Calculated properties

Compound, Symmetry, expt., Functional, Modulus of rigidity [GPa], Tensile modulus [GPa]
rock-salt BiY, Fm-3m, -, r2SCAN, 36, 90
TiB, Cmcm, TiB (Pnma): Young's modulus = 467 GPa, r2SCAN, 202, 462